Calculated properties

HfZrO4 in P-1, Rh on Hf's site, an ordered alloy by r2SCAN with HSE06 band edges (remark: such peaks were too low in GaN) -> luminescence band maximum for radiative capture of an electron by the defect with charge 0 2.66 eV
h-boron nitride, vacancy on the N sublattice adjacent to Mg on the B site, at the measured lattice, charge +1, spin 1/2, about Cs symmetry by DD-PBE0 on HSE06 geometries -> integrated spin density summed over all B sites 0.03 electrons, integrated spin density summed over all Mg sites 0.00 electrons, integrated spin density summed over all N sites 0.97 electrons
P63mc InN containing 2.0×10²¹ cm⁻³ of Sn_In substitutional defects (6.25% of In sites), periodic array of neutral dopants, at the undoped r2SCAN lattice, no spin-orbit coupling by LAK on r2SCAN geometries (remark: the same calculation in HSE06 missed its lab check) -> calculated doping-induced band gap change between the host-like band edges -0.132 eV
hexagonal lanthanum oxide in P3̄m1, Ni on the La site, charge +1, spin 2, about Cs symmetry, nucleus: La with 7 O at 2.35 to 2.79 Å, 3.93 Å from the atom with the most spin, mean of 2 alike by hybrid DFT (HSE06) (remark: hardly checked against measurements for such a metal; a lower, rearranged state exists; the isotropic part lacks core polarization) -> lanthanum-139 principal hyperfine constant closest to zero 3.52 MHz, lanthanum-139 principal hyperfine constant A2 (second largest in magnitude) 3.81 MHz, largest-magnitude principal value of the ¹³⁹La hyperfine tensor 6.53 MHz
Ga vacancy near the GaN(0001)/Al₂SiO₅ interface, 0.8 Å into the GaN from interface 1, the Ga face, (0001), of GaN against Al2SiO5, at a site bonded to 3 N + 1 O by DFT (r2SCAN) (remark: one site in one model; one charge is only metastable; the defect moves or rebonds away from this site; includes a wider rearrangement of the stack; not converged with the cell's size; the same calculation in HSE06 missed its lab check) -> ε(+4/+3) − E_VBM, GaN -0.48 eV
gaseous SiCl2(NiPr2), name: dichloro(diisopropylamido)silicon by G0W0@ωB97X-D3(BJ)//ωB97X-D3(BJ) (remark: not checked against measurements) -> negative of the energy of occupied level 7 relative to vacuum, counted from the highest, degenerate levels grouped 12.1 eV, negative of the energy of occupied level 8 relative to vacuum, counted from the highest, degenerate levels grouped 12.4 eV, negative of the energy of occupied level 9 relative to vacuum, counted from the highest, degenerate levels grouped 12.5 eV, negative of the energy of occupied level 10 relative to vacuum, counted from the highest, degenerate levels grouped 12.6 eV, negative of the energy of occupied level 11 relative to vacuum, counted from the highest, degenerate levels grouped 12.7 eV, negative of the energy of occupied level 12 relative to vacuum, counted from the highest, degenerate levels grouped 13.0 eV
zinc-blende gallium arsenide in F4̄3m, Ga-on-As antisite adjacent to a Ga-on-As antisite, charge 0, spin 1, about Cs symmetry, nucleus: Ga with 3 As at 2.44 to 2.52 Å and 1 Ga at 2.56 Å, 2.56 Å from the atom with the most spin, mean of 2 alike by DD-PBE0 on HSE06 geometries (remark: the ground state is unsure; the isotropic part lacks core polarization) -> ⁶⁹Ga isotropic hyperfine coupling 20.3 MHz, ⁶⁹Ga anisotropic hyperfine parameter b (A∥ = a + 2b) 3.68 MHz
amorphous Al₂O₃ bearing 7.2 OH groups per square nanometer, surface Al atom (bonded to 5 O, and to O of the adsorbate; 1.9 Å below the adsorbate-free surface's top heavy atom) beside intact adsorbed Si(OEt)4, coverage 0.45 per nm² by HSE06 ΔSCF on r2SCAN+rVV10 geometries (remark: its lab check passed, but had no case like this; one small patch, and a learned potential made the glass; the surface is metastable, as it has a lower form; its calibration, in a metal, may not carry over) -> Al 2p3/2 BE (vs. E_vac of the adsorbate-free surface, one-point calibration to experiment) 79.93 eV
GaF₃(011̄2) surface at its five-coordinated site, reaction Ga(SCH3)2* + F* → Ga vacancy + GaF(SCH3)2(g) at a top Ga atom (originally bonded to 5 F), 2.01 nm² cell by HSE06-D3(BJ)//r2SCAN+rVV10 (remark: not checked against measurements; a state may be metastable) -> energy change on desorption of the etch product 4.20 eV
CoReB in Pnma by TASK (remark: not checked against measurements; the lattice has imaginary phonons at 295 K in one or more functionals) -> (ρ₀λ)_a, constant mean free path 23.0 ×10⁻¹⁶ Ω m², product of bulk resistivity and electron mean free path for current along b, with constant mean free path 8.36 ×10⁻¹⁶ Ω m², product of bulk resistivity and electron mean free path for current along c, with constant mean free path 16.6 ×10⁻¹⁶ Ω m², directionally averaged resistivity–mean free path product, constant-λ approximation 13.4 ×10⁻¹⁶ Ω m²
TaN(100) (cubic, clean, distorted), surface N atom (bonded to 5 Ta, and to Ga of the adsorbate; 0.5 Å below the adsorbate-free surface's top heavy atom) beside intact adsorbed GaMe3, coverage 0.65 per nm² by r2SCAN on r2SCAN+rVV10 geometries (remark: the thin slab distorts; the surface is metastable, as it has a lower form) -> ground-state Bader charge of N -1.79 e, net Bader charge of the core-ionized nitrogen atom, core-hole charge included -1.47 e
short-circuited W(110)/Pca2_1-Hf₀.₅Zr₀.₅O₂(001)/W(110) heterostructure, 8 cation planes thick, ordered alloy, bcc W strained to fit the film, abrupt single-domain model, polarization counted from cubic fluorite, with Ta in place of the metal of the electrode's first plane at its top interface, at the bottom electrode by PBEsol on r2SCAN+rVV10 geometries (remark: the same calculation in r2SCAN+rVV10 missed its lab check; includes any change in the interface's bonding) -> Φn(P away from electrode) − Φn(P toward electrode) -0.49 eV